DFT results

When BaCaPt in P4/nmm is calculated with r2SCAN, the volume per atom is 31.3 Å³/atom. When PrMn7O12 in C2/m is calculated with r2SCAN+U, the formation energy per atom is -2.25 eV/atom. We ran r2SCAN on CaMoB4 in P6/mmm and found that its real part of the relative permittivity at 633 nm is 1.8 and its imaginary permittivity ε″ at 633 nm is 13. When U2Os2Zn in Immm is calculated with r2SCAN, the μ_U is 1.34 Bohr magnetons and the μ_Os is -0.30 Bohr magnetons. When Sc4PtAl in F-43m is calculated with r2SCAN, the elastic stiffness C11 is 138 GPa, the elastic stiffness C12 is 57.7 GPa and the elastic stiffness C44 is 32.5 GPa. When La2Ni2Al in Immm is calculated with r2SCAN, the shear modulus is 23.5 GPa, the elastic modulus is 63.7 GPa, the transverse contraction ratio is 0.36, the crystallographic density Dx is 6.72 g cm⁻³, the inverse volume compressibility is 72.7 GPa and the elastic anisotropy index Aᵁ is 0.32. We ran r2SCAN on CrFeAs in P-62m and found that its spontaneous magnetization is 0.31 T and its spin polarization at EF is 60 %. We ran r2SCAN on Pt2AuIn in Pmmm and found that its N(EF) with SOC is 0.25 per eV per atom. We ran r2SCAN on SmPd3S4 in Pm-3n and found that its interband ε2 at 3 eV is 9.4 and its interband ε2 at 5 eV is 8.0. We ran r2SCAN on TaCrAl in Amm2 (remark: metallic, and in good metals electrons carry most of the heat) and found that its Pugh's ductility index (B/G) is 1.66, its speed of sound (longitudinal) is 5.64 km s⁻¹, its transverse speed of sound is 3.26 km s⁻¹, its average elastic wave velocity vm is 3.62 km s⁻¹, its Debye temperature θD is 440 K and its κL,min is 1.1 W m-1 K-1. When ScAlF6 in Fm-3m is calculated with r2SCAN, the effective mass of electrons is 13.00 m₀. We ran r2SCAN on Y2PdN2 in I4/mmm and found that its R at λ = 450 nm is 23 %, its R at λ = 550 nm is 36 %, its R at λ = 633 nm is 45 % and its R at λ = 650 nm is 47 %. We ran r2SCAN+rVV10 on SiSe in Imma and found that its hole DOS effective mass is 0.80 m₀, its effective density of states in the valence band at room temperature is 1.8e+19 cm^-3 and its valence-band separation Ev1 − Ev2 is 2.16 eV. We ran r2SCAN on Ti2VCo3 in P-3m1 and found that its spontaneous magnetization is 0.61 T and its spin polarization at EF is 80 %. We ran r2SCAN on HoAuSn in F-43m and found that its Pugh's ductility index (B/G) is 1.93, its speed of sound (longitudinal) is 3.81 km s⁻¹, its transverse speed of sound is 2.11 km s⁻¹, its average elastic wave velocity vm is 2.35 km s⁻¹, its Debye temperature θD is 240 K and its κL,min is 0.53 W m-1 K-1. When Cs3Ca4F12 in Im-3m is calculated with r2SCAN, the orbital-resolved DOS at EF for Ca 3d (eV⁻¹ per Ca atom) is 0.012 and the orbital-resolved DOS at EF for F 2p (eV⁻¹ per F atom) is 1.34.